DFT results

PBEsol on r²SCAN geometries gives Mo diffusing by the vacancy mechanism in vanadium(III) nitride [P-6m2] (on V's site, paired with a vacancy of V) (remark: not checked against measurements) a binding energy of the solute–vacancy pair (positive values mean binding) of 0.47 eV.

optB86b-vdW on r²SCAN geometries gives Zn diffusing by the vacancy mechanism in molybdenum monocarbide [P-6m2] (on C's site, paired with a vacancy of C) (remark: not checked against measurements) a binding energy of the solute–vacancy pair (positive values mean binding) of 0.35 eV.

DFT (r2SCAN) predicts that Ir migration by the vacancy mechanism in WC [P-6m2] (on C's site, paired with a vacancy of C) (remark: not checked against measurements; the host rearranges differently round the pair and the lone vacancy) has a binding energy of the solute–vacancy pair (positive values mean binding) of 1.44 eV.

DFT (r2SCAN) predicts that La migration by the vacancy mechanism in OsAl [Pm-3m] (on Al's site, paired with a vacancy of Al) (remark: not checked against measurements; in the lowest pair an atom of Os has filled the Al vacancy and left its own site empty) has a binding energy of the solute–vacancy pair (positive values mean binding) of 1.40 eV.

optB86b-vdW on r²SCAN geometries gives Na diffusing by the vacancy mechanism in titanium(IV) carbide [Fm-3m] (on Ti's site, paired with a vacancy of Ti) (remark: not checked against measurements) a binding energy of the solute–vacancy pair (positive values mean binding) of 2.24 eV.

optB86b-vdW on r²SCAN geometries gives Hf diffusing by the vacancy mechanism in tantalum diboride [P6/mmm] (on Ta's site, paired with a vacancy of Ta) (remark: not checked against measurements) a binding energy of the solute–vacancy pair (positive values mean binding) of 0.00 eV.

optB86b-vdW on r²SCAN geometries gives Pt diffusing by the vacancy mechanism in hafnium(IV) carbide [Fm-3m] (on Hf's site, paired with a vacancy of Hf) (remark: not checked against measurements) a binding energy of the solute–vacancy pair (positive values mean binding) of 2.15 eV.

RPBE on r²SCAN geometries gives diffusion of the Ga_{Ti}-V_{Ti} complex in Ti2CN [I4_1/amd] (an ordered alloy) (remark: not checked against measurements) a binding energy of the solute–vacancy pair (positive values mean binding) of 0.10 eV.

PBEsol on r²SCAN geometries predicts that Ni diffusing by the vacancy mechanism in molybdenum monophosphide [P-6m2] (on P's site, paired with a vacancy of P) (remark: not checked against measurements) has a binding energy of the solute–vacancy pair (positive values mean binding) of -0.04 eV.

DFT (r2SCAN) predicts that Os migration by the vacancy mechanism in Ti3SiC2 [P63/mmc] (on Si's site, paired with a vacancy of Si) (remark: not checked against measurements; the host rearranges differently round the pair and the lone vacancy) has a binding energy of the solute–vacancy pair (positive values mean binding) of 0.02 eV.

DFT (r2SCAN) gives Mg migration by the vacancy mechanism in IrAl [Pm-3m] (on Ir's site, paired with a vacancy of Ir) (remark: not checked against measurements; the ideal crystal is unstable in this method) a binding energy of the solute–vacancy pair (positive values mean binding) of 0.09 eV.

optB86b-vdW on r²SCAN geometries predicts that Bi migration by the vacancy mechanism in TaN [P-6m2] (on Ta's site, paired with a vacancy of Ta) (remark: not checked against measurements; a structure wasn't relaxed in its final electronic state) has a binding energy of the solute–vacancy pair (positive values mean binding) of 0.85 eV.

RPBE on r²SCAN geometries predicts that Cr migration by the vacancy mechanism in Ru2Al3 [I4/mmm] (on Ru's site, paired with a vacancy of Ru) (remark: not checked against measurements) has a binding energy of the solute–vacancy pair (positive values mean binding) of 0.02 eV.

PBEsol on r²SCAN geometries gives Sn diffusing by the vacancy mechanism in Ni2Al3 [P-3m1] (starting from Sn on Ni's site and a vacancy of Ni, whose lowest pair has Sn moved to Al's site) (remark: not checked against measurements; the host rearranges differently round the pair and the lone vacancy) a binding energy of the solute–vacancy pair (positive values mean binding) of 1.18 eV.

DFT (r2SCAN) predicts that Co migration by the vacancy mechanism in Mo3Si [Pm-3n] (on Mo's site, paired with a vacancy of Mo) (remark: not checked against measurements) has a binding energy of the solute–vacancy pair (positive values mean binding) of 0.20 eV.

PBEsol on r²SCAN geometries predicts that Cr diffusing by the vacancy mechanism in RuTi [Pm-3m] (on Ti's site, paired with a vacancy of Ti) (remark: not checked against measurements) has a binding energy of the solute–vacancy pair (positive values mean binding) of 0.09 eV.

RPBE on r²SCAN geometries gives Ca diffusing by the vacancy mechanism in ruthenium monosilicide [Pm-3m] (on Si's site, paired with a vacancy of Si) (remark: not checked against measurements; may not be converged with the cell's size) a binding energy of the solute–vacancy pair (positive values mean binding) of -0.13 eV.

optB86b-vdW on r²SCAN geometries gives Os diffusing by the vacancy mechanism in niobium disilicide [P6_222] (on Nb's site, paired with a vacancy of Nb) (remark: not checked against measurements) a binding energy of the solute–vacancy pair (positive values mean binding) of 0.42 eV.

PBEsol on r²SCAN geometries gives Ir migration by the vacancy mechanism in V2AlC [P63/mmc] (on Al's site, paired with a vacancy of Al) (remark: not checked against measurements) a binding energy of the solute–vacancy pair (positive values mean binding) of -0.01 eV.

RPBE on r²SCAN geometries predicts that Ag diffusing by the vacancy mechanism in niobium trialuminide [I4/mmm] (on Al's site, paired with a vacancy of Al) (remark: not checked against measurements) has a binding energy of the solute–vacancy pair (positive values mean binding) of -0.16 eV.

DFT (r2SCAN) predicts that vanadium diffusing by the vacancy mechanism in hafnium diboride [P6/mmm] (on Hf's site, paired with a vacancy of Hf) (remark: not checked against measurements; may not be converged with the cell's size) has a binding energy of the solute–vacancy pair (positive values mean binding) of 0.26 eV.

optB86b-vdW on r²SCAN geometries gives Os diffusing by the vacancy mechanism in cobalt disilicide [Fm-3m] (on Co's site, paired with a vacancy of Co) (remark: not checked against measurements; the host rearranges differently round the pair and the lone vacancy) a binding energy of the solute–vacancy pair (positive values mean binding) of 0.14 eV.